DFT results

Ge3 O8 Si1 (C2/m) by PBE => mean distance from the Ge site to its 6 nearest neighbours 1.911 Å